First-principles data

binary-encounter-Bethe (BEB) theory on Hartree-Fock orbitals with an ωB97M-V threshold gives gaseous Se(NMe2) (name: (dimethylamido)selenium) (remark: not checked against measurements) an electron-impact ionisation rate coefficient for Maxwellian electrons at kT = 2 eV of 7.2e-16 m³/s, an electron-impact ionisation rate coefficient for Maxwellian electrons at kT = 3 eV of 4.2e-15 m³/s, an electron-impact ionisation rate coefficient for Maxwellian electrons at kT = 5 eV of 2.1e-14 m³/s and an electron-impact ionisation rate coefficient for Maxwellian electrons at kT = 10 eV of 9.3e-14 m³/s.

binary-encounter-Bethe (BEB) theory on Hartree-Fock orbitals with an ωB97M-V threshold predicts that gaseous GaH2(NHtBu) (name: (tert-butylamido)dihydridogallium) (remark: not checked against measurements) has an electron-impact ionisation rate coefficient for Maxwellian electrons at kT = 2 eV of 3.9e-16 m³/s, an electron-impact ionisation rate coefficient for Maxwellian electrons at kT = 3 eV of 3.1e-15 m³/s, an electron-impact ionisation rate coefficient for Maxwellian electrons at kT = 5 eV of 2e-14 m³/s and an electron-impact ionisation rate coefficient for Maxwellian electrons at kT = 10 eV of 1.1e-13 m³/s.

binary-encounter-Bethe (BEB) theory on Hartree-Fock orbitals with an ωB97M-V threshold predicts that gaseous IrCl3(NH2) (name: amidotrichloroiridium) (remark: not checked against measurements; Hartree-Fock's electronic state may differ from DFT's) has an electron-impact ionisation rate coefficient for Maxwellian electrons at kT = 2 eV of 2.9e-16 m³/s, an electron-impact ionisation rate coefficient for Maxwellian electrons at kT = 3 eV of 2.8e-15 m³/s, an electron-impact ionisation rate coefficient for Maxwellian electrons at kT = 5 eV of 2e-14 m³/s and an electron-impact ionisation rate coefficient for Maxwellian electrons at kT = 10 eV of 1.1e-13 m³/s.

binary-encounter-Bethe (BEB) theory on Hartree-Fock orbitals with an ωB97M-V threshold gives gaseous SiF3(OMe) (name: trifluoro(methoxy)silane) (remark: not checked against measurements) an electron-impact ionisation rate coefficient for Maxwellian electrons at kT = 2 eV of 3.3e-17 m³/s, an electron-impact ionisation rate coefficient for Maxwellian electrons at kT = 3 eV of 4.3e-16 m³/s, an electron-impact ionisation rate coefficient for Maxwellian electrons at kT = 5 eV of 4.5e-15 m³/s and an electron-impact ionisation rate coefficient for Maxwellian electrons at kT = 10 eV of 3.5e-14 m³/s.

binary-encounter-Bethe (BEB) theory on Hartree-Fock orbitals with an ωB97M-V threshold gives gaseous GeH3Et (name: ethylgermane) (remark: not checked against measurements) an electron-impact ionisation rate coefficient for Maxwellian electrons at kT = 2 eV of 1.9e-16 m³/s, an electron-impact ionisation rate coefficient for Maxwellian electrons at kT = 3 eV of 1.8e-15 m³/s, an electron-impact ionisation rate coefficient for Maxwellian electrons at kT = 5 eV of 1.3e-14 m³/s and an electron-impact ionisation rate coefficient for Maxwellian electrons at kT = 10 eV of 7.1e-14 m³/s.

binary-encounter-Bethe (BEB) theory on Hartree-Fock orbitals with an ωB97M-V threshold gives gaseous BH3(thf) (name: trihydrido(tetrahydrofuran)boron) (remark: not checked against measurements) an electron-impact ionisation rate coefficient for Maxwellian electrons at kT = 2 eV of 2.3e-16 m³/s, an electron-impact ionisation rate coefficient for Maxwellian electrons at kT = 3 eV of 2.1e-15 m³/s, an electron-impact ionisation rate coefficient for Maxwellian electrons at kT = 5 eV of 1.5e-14 m³/s and an electron-impact ionisation rate coefficient for Maxwellian electrons at kT = 10 eV of 8.7e-14 m³/s.

binary-encounter-Bethe (BEB) theory on Hartree-Fock orbitals with an ωB97M-V threshold predicts that gaseous Ir(MeCp)(C2H4)2 (name: bis(ethylene)(methylcyclopentadienyl)iridium) (remark: not checked against measurements; Hartree-Fock's electronic state may differ from DFT's) has an electron-impact ionisation rate coefficient for Maxwellian electrons at kT = 2 eV of 1.3e-15 m³/s, an electron-impact ionisation rate coefficient for Maxwellian electrons at kT = 3 eV of 8.2e-15 m³/s, an electron-impact ionisation rate coefficient for Maxwellian electrons at kT = 5 eV of 4.5e-14 m³/s and an electron-impact ionisation rate coefficient for Maxwellian electrons at kT = 10 eV of 2.2e-13 m³/s.

binary-encounter-Bethe (BEB) theory on Hartree-Fock orbitals with an ωB97M-V threshold gives gaseous AuMe2 (name: dimethylgold) (remark: not checked against measurements; Hartree-Fock's electronic state may differ from DFT's) an electron-impact ionisation rate coefficient for Maxwellian electrons at kT = 2 eV of 3.9e-16 m³/s, an electron-impact ionisation rate coefficient for Maxwellian electrons at kT = 3 eV of 2.8e-15 m³/s, an electron-impact ionisation rate coefficient for Maxwellian electrons at kT = 5 eV of 1.7e-14 m³/s and an electron-impact ionisation rate coefficient for Maxwellian electrons at kT = 10 eV of 8.5e-14 m³/s.

binary-encounter-Bethe (BEB) theory on Hartree-Fock orbitals with an ωB97M-V threshold gives gaseous GeF(NH2)2 (name: diamidofluorogermanium) (remark: not checked against measurements) an electron-impact ionisation rate coefficient for Maxwellian electrons at kT = 2 eV of 2.2e-16 m³/s, an electron-impact ionisation rate coefficient for Maxwellian electrons at kT = 3 eV of 1.6e-15 m³/s, an electron-impact ionisation rate coefficient for Maxwellian electrons at kT = 5 eV of 1e-14 m³/s and an electron-impact ionisation rate coefficient for Maxwellian electrons at kT = 10 eV of 5.4e-14 m³/s.

binary-encounter-Bethe (BEB) theory on Hartree-Fock orbitals with an ωB97M-V threshold predicts that gaseous SiMe(OH) (name: hydroxo(methyl)silicon) (remark: not checked against measurements) has an electron-impact ionisation rate coefficient for Maxwellian electrons at kT = 2 eV of 4.2e-16 m³/s, an electron-impact ionisation rate coefficient for Maxwellian electrons at kT = 3 eV of 2.5e-15 m³/s, an electron-impact ionisation rate coefficient for Maxwellian electrons at kT = 5 eV of 1.3e-14 m³/s and an electron-impact ionisation rate coefficient for Maxwellian electrons at kT = 10 eV of 6.1e-14 m³/s.

binary-encounter-Bethe (BEB) theory on Hartree-Fock orbitals with an ωB97M-V threshold gives gaseous GeBrI2 (name: bromodiiodogermyl radical) (remark: not checked against measurements) an electron-impact ionisation rate coefficient for Maxwellian electrons at kT = 2 eV of 7.8e-16 m³/s, an electron-impact ionisation rate coefficient for Maxwellian electrons at kT = 3 eV of 5.8e-15 m³/s, an electron-impact ionisation rate coefficient for Maxwellian electrons at kT = 5 eV of 3.4e-14 m³/s and an electron-impact ionisation rate coefficient for Maxwellian electrons at kT = 10 eV of 1.5e-13 m³/s.

binary-encounter-Bethe (BEB) theory on Hartree-Fock orbitals with an ωB97M-V threshold gives gaseous SiCpH (name: (cyclopentadienyl)hydridosilicon) (remark: not checked against measurements) an electron-impact ionisation rate coefficient for Maxwellian electrons at kT = 2 eV of 9.4e-16 m³/s, an electron-impact ionisation rate coefficient for Maxwellian electrons at kT = 3 eV of 5.7e-15 m³/s, an electron-impact ionisation rate coefficient for Maxwellian electrons at kT = 5 eV of 2.9e-14 m³/s and an electron-impact ionisation rate coefficient for Maxwellian electrons at kT = 10 eV of 1.2e-13 m³/s.

binary-encounter-Bethe (BEB) theory on Hartree-Fock orbitals with an ωB97M-V threshold gives gaseous V(NEtMe)3 (name: tris(ethylmethylamido)vanadium) (remark: not checked against measurements; its ionization threshold is unsure; Hartree-Fock's electronic state may differ from DFT's) an electron-impact ionisation rate coefficient for Maxwellian electrons at kT = 2 eV of 1.2e-15 m³/s, an electron-impact ionisation rate coefficient for Maxwellian electrons at kT = 3 eV of 7.6e-15 m³/s, an electron-impact ionisation rate coefficient for Maxwellian electrons at kT = 5 eV of 4.4e-14 m³/s and an electron-impact ionisation rate coefficient for Maxwellian electrons at kT = 10 eV of 2.3e-13 m³/s.

binary-encounter-Bethe (BEB) theory on Hartree-Fock orbitals with an ωB97M-V threshold gives gaseous ZnS (name: zinc monosulfide) (remark: not checked against measurements) an electron-impact ionisation rate coefficient for Maxwellian electrons at kT = 2 eV of 8.9e-16 m³/s, an electron-impact ionisation rate coefficient for Maxwellian electrons at kT = 3 eV of 5.1e-15 m³/s, an electron-impact ionisation rate coefficient for Maxwellian electrons at kT = 5 eV of 2.3e-14 m³/s and an electron-impact ionisation rate coefficient for Maxwellian electrons at kT = 10 eV of 8.5e-14 m³/s.

binary-encounter-Bethe (BEB) theory on Hartree-Fock orbitals with an ωB97M-V threshold predicts that gaseous PCl2 (name: phosphorus dichloride) (remark: not checked against measurements) has an electron-impact ionisation rate coefficient for Maxwellian electrons at kT = 2 eV of 2.7e-16 m³/s, an electron-impact ionisation rate coefficient for Maxwellian electrons at kT = 3 eV of 2.1e-15 m³/s, an electron-impact ionisation rate coefficient for Maxwellian electrons at kT = 5 eV of 1.3e-14 m³/s and an electron-impact ionisation rate coefficient for Maxwellian electrons at kT = 10 eV of 6.8e-14 m³/s.

binary-encounter-Bethe (BEB) theory on Hartree-Fock orbitals with an ωB97M-V threshold predicts that gaseous SiHFI2 (name: fluorodiiodosilane) (remark: not checked against measurements) has an electron-impact ionisation rate coefficient for Maxwellian electrons at kT = 2 eV of 5.1e-16 m³/s, an electron-impact ionisation rate coefficient for Maxwellian electrons at kT = 3 eV of 4e-15 m³/s, an electron-impact ionisation rate coefficient for Maxwellian electrons at kT = 5 eV of 2.4e-14 m³/s and an electron-impact ionisation rate coefficient for Maxwellian electrons at kT = 10 eV of 1.1e-13 m³/s.

binary-encounter-Bethe (BEB) theory on Hartree-Fock orbitals with an ωB97M-V threshold predicts that gaseous SnCp2 (name: bis(cyclopentadienyl)tin) (remark: not checked against measurements) has an electron-impact ionisation rate coefficient for Maxwellian electrons at kT = 2 eV of 1.7e-15 m³/s, an electron-impact ionisation rate coefficient for Maxwellian electrons at kT = 3 eV of 9.9e-15 m³/s, an electron-impact ionisation rate coefficient for Maxwellian electrons at kT = 5 eV of 4.9e-14 m³/s and an electron-impact ionisation rate coefficient for Maxwellian electrons at kT = 10 eV of 2.1e-13 m³/s.

binary-encounter-Bethe (BEB) theory on Hartree-Fock orbitals with an ωB97M-V threshold predicts that gaseous MgCl(NCO) (name: chloro(isocyanato)magnesium) (remark: not checked against measurements) has an electron-impact ionisation rate coefficient for Maxwellian electrons at kT = 2 eV of 1.8e-16 m³/s, an electron-impact ionisation rate coefficient for Maxwellian electrons at kT = 3 eV of 1.7e-15 m³/s, an electron-impact ionisation rate coefficient for Maxwellian electrons at kT = 5 eV of 1.2e-14 m³/s and an electron-impact ionisation rate coefficient for Maxwellian electrons at kT = 10 eV of 6.5e-14 m³/s.

binary-encounter-Bethe (BEB) theory on Hartree-Fock orbitals with an ωB97M-V threshold predicts that gaseous AgS (name: silver monosulfide) (remark: not checked against measurements; Hartree-Fock's electronic state may differ from DFT's) has an electron-impact ionisation rate coefficient for Maxwellian electrons at kT = 2 eV of 6.4e-16 m³/s, an electron-impact ionisation rate coefficient for Maxwellian electrons at kT = 3 eV of 3.9e-15 m³/s, an electron-impact ionisation rate coefficient for Maxwellian electrons at kT = 5 eV of 1.9e-14 m³/s and an electron-impact ionisation rate coefficient for Maxwellian electrons at kT = 10 eV of 8e-14 m³/s.

binary-encounter-Bethe (BEB) theory on Hartree-Fock orbitals with an ωB97M-V threshold predicts that gaseous In(acac) (name: (acetylacetonato)indium) (remark: not checked against measurements) has an electron-impact ionisation rate coefficient for Maxwellian electrons at kT = 2 eV of 6.6e-16 m³/s, an electron-impact ionisation rate coefficient for Maxwellian electrons at kT = 3 eV of 4.3e-15 m³/s, an electron-impact ionisation rate coefficient for Maxwellian electrons at kT = 5 eV of 2.4e-14 m³/s and an electron-impact ionisation rate coefficient for Maxwellian electrons at kT = 10 eV of 1.2e-13 m³/s.

binary-encounter-Bethe (BEB) theory on Hartree-Fock orbitals with an ωB97M-V threshold predicts that gaseous Al(OiPr) (name: isopropoxoaluminium) (remark: not checked against measurements) has an electron-impact ionisation rate coefficient for Maxwellian electrons at kT = 2 eV of 5.2e-16 m³/s, an electron-impact ionisation rate coefficient for Maxwellian electrons at kT = 3 eV of 3.4e-15 m³/s, an electron-impact ionisation rate coefficient for Maxwellian electrons at kT = 5 eV of 1.9e-14 m³/s and an electron-impact ionisation rate coefficient for Maxwellian electrons at kT = 10 eV of 9.2e-14 m³/s.

binary-encounter-Bethe (BEB) theory on Hartree-Fock orbitals with an ωB97M-V threshold gives gaseous W(C2H4)(CO)5 (name: pentacarbonyl(ethylene)tungsten) (remark: not checked against measurements; its ionization threshold is unsure; Hartree-Fock's electronic state may differ from DFT's) an electron-impact ionisation rate coefficient for Maxwellian electrons at kT = 2 eV of 1.1e-15 m³/s, an electron-impact ionisation rate coefficient for Maxwellian electrons at kT = 3 eV of 6e-15 m³/s, an electron-impact ionisation rate coefficient for Maxwellian electrons at kT = 5 eV of 3.1e-14 m³/s and an electron-impact ionisation rate coefficient for Maxwellian electrons at kT = 10 eV of 1.5e-13 m³/s.

binary-encounter-Bethe (BEB) theory on Hartree-Fock orbitals with an ωB97M-V threshold predicts that gaseous BCl3(py) (name: trichloro(pyridine)boron) (remark: not checked against measurements) has an electron-impact ionisation rate coefficient for Maxwellian electrons at kT = 2 eV of 4.5e-16 m³/s, an electron-impact ionisation rate coefficient for Maxwellian electrons at kT = 3 eV of 4e-15 m³/s, an electron-impact ionisation rate coefficient for Maxwellian electrons at kT = 5 eV of 2.8e-14 m³/s and an electron-impact ionisation rate coefficient for Maxwellian electrons at kT = 10 eV of 1.5e-13 m³/s.

binary-encounter-Bethe (BEB) theory on Hartree-Fock orbitals with an ωB97M-V threshold gives gaseous OsO (name: osmium monoxide) (remark: not checked against measurements; its ionization threshold is unsure; Hartree-Fock's electronic state may differ from DFT's; a ground state's spin is unsure; spin-contaminated; lacks the spin-orbit correction) an electron-impact ionisation rate coefficient for Maxwellian electrons at kT = 2 eV of 3.1e-16 m³/s, an electron-impact ionisation rate coefficient for Maxwellian electrons at kT = 3 eV of 2.1e-15 m³/s, an electron-impact ionisation rate coefficient for Maxwellian electrons at kT = 5 eV of 1.2e-14 m³/s and an electron-impact ionisation rate coefficient for Maxwellian electrons at kT = 10 eV of 5.3e-14 m³/s.

binary-encounter-Bethe (BEB) theory on Hartree-Fock orbitals with an ωB97M-V threshold gives gaseous WSCl2 (name: dichlorosulfidotungsten) (remark: not checked against measurements; Hartree-Fock's electronic state may differ from DFT's; a ground state's spin is unsure) an electron-impact ionisation rate coefficient for Maxwellian electrons at kT = 2 eV of 3.2e-16 m³/s, an electron-impact ionisation rate coefficient for Maxwellian electrons at kT = 3 eV of 2.8e-15 m³/s, an electron-impact ionisation rate coefficient for Maxwellian electrons at kT = 5 eV of 1.9e-14 m³/s and an electron-impact ionisation rate coefficient for Maxwellian electrons at kT = 10 eV of 9.9e-14 m³/s.

binary-encounter-Bethe (BEB) theory on Hartree-Fock orbitals with an ωB97M-V threshold gives gaseous As(NMe2)2 (name: bis(dimethylamido)arsenic) (remark: not checked against measurements) an electron-impact ionisation rate coefficient for Maxwellian electrons at kT = 2 eV of 1.1e-15 m³/s, an electron-impact ionisation rate coefficient for Maxwellian electrons at kT = 3 eV of 6e-15 m³/s, an electron-impact ionisation rate coefficient for Maxwellian electrons at kT = 5 eV of 3e-14 m³/s and an electron-impact ionisation rate coefficient for Maxwellian electrons at kT = 10 eV of 1.4e-13 m³/s.

binary-encounter-Bethe (BEB) theory on Hartree-Fock orbitals with an ωB97M-V threshold gives gaseous AlCl3(NH3) (name: amminetrichloroaluminium) (remark: not checked against measurements) an electron-impact ionisation rate coefficient for Maxwellian electrons at kT = 2 eV of 2.4e-16 m³/s, an electron-impact ionisation rate coefficient for Maxwellian electrons at kT = 3 eV of 2.5e-15 m³/s, an electron-impact ionisation rate coefficient for Maxwellian electrons at kT = 5 eV of 1.8e-14 m³/s and an electron-impact ionisation rate coefficient for Maxwellian electrons at kT = 10 eV of 1e-13 m³/s.

binary-encounter-Bethe (BEB) theory on Hartree-Fock orbitals with an ωB97M-V threshold predicts that gaseous SiCl2(NMe2) (name: dichloro(dimethylamido)silicon) (remark: not checked against measurements) has an electron-impact ionisation rate coefficient for Maxwellian electrons at kT = 2 eV of 4.8e-16 m³/s, an electron-impact ionisation rate coefficient for Maxwellian electrons at kT = 3 eV of 3.4e-15 m³/s, an electron-impact ionisation rate coefficient for Maxwellian electrons at kT = 5 eV of 2.1e-14 m³/s and an electron-impact ionisation rate coefficient for Maxwellian electrons at kT = 10 eV of 1.1e-13 m³/s.

binary-encounter-Bethe (BEB) theory on Hartree-Fock orbitals with an ωB97M-V threshold predicts that gaseous RhCp(CO)(PH3) (name: carbonyl(cyclopentadienyl)(phosphine)rhodium) (remark: not checked against measurements; Hartree-Fock's electronic state may differ from DFT's) has an electron-impact ionisation rate coefficient for Maxwellian electrons at kT = 2 eV of 1.2e-15 m³/s, an electron-impact ionisation rate coefficient for Maxwellian electrons at kT = 3 eV of 6.8e-15 m³/s, an electron-impact ionisation rate coefficient for Maxwellian electrons at kT = 5 eV of 3.6e-14 m³/s and an electron-impact ionisation rate coefficient for Maxwellian electrons at kT = 10 eV of 1.7e-13 m³/s.

binary-encounter-Bethe (BEB) theory on Hartree-Fock orbitals with an ωB97M-V threshold gives gaseous MnBr(CO) (name: bromo(carbonyl)manganese) (remark: not checked against measurements; Hartree-Fock's electronic state may differ from DFT's) an electron-impact ionisation rate coefficient for Maxwellian electrons at kT = 2 eV of 4.1e-16 m³/s, an electron-impact ionisation rate coefficient for Maxwellian electrons at kT = 3 eV of 2.7e-15 m³/s, an electron-impact ionisation rate coefficient for Maxwellian electrons at kT = 5 eV of 1.5e-14 m³/s and an electron-impact ionisation rate coefficient for Maxwellian electrons at kT = 10 eV of 7.2e-14 m³/s.

binary-encounter-Bethe (BEB) theory on Hartree-Fock orbitals with an ωB97M-V threshold predicts that gaseous Co(SiCl3)(CO) (name: carbonyl(trichlorosilyl)cobalt) (remark: not checked against measurements; its ionization threshold is unsure; Hartree-Fock's electronic state may differ from DFT's) has an electron-impact ionisation rate coefficient for Maxwellian electrons at kT = 2 eV of 4.3e-16 m³/s, an electron-impact ionisation rate coefficient for Maxwellian electrons at kT = 3 eV of 3.5e-15 m³/s, an electron-impact ionisation rate coefficient for Maxwellian electrons at kT = 5 eV of 2.3e-14 m³/s and an electron-impact ionisation rate coefficient for Maxwellian electrons at kT = 10 eV of 1.2e-13 m³/s.

binary-encounter-Bethe (BEB) theory on Hartree-Fock orbitals with an ωB97M-V threshold predicts that gaseous Sn(SH)2 (name: bis(sulfanyl)tin) (remark: not checked against measurements) has an electron-impact ionisation rate coefficient for Maxwellian electrons at kT = 2 eV of 6.6e-16 m³/s, an electron-impact ionisation rate coefficient for Maxwellian electrons at kT = 3 eV of 4.6e-15 m³/s, an electron-impact ionisation rate coefficient for Maxwellian electrons at kT = 5 eV of 2.5e-14 m³/s and an electron-impact ionisation rate coefficient for Maxwellian electrons at kT = 10 eV of 1.1e-13 m³/s.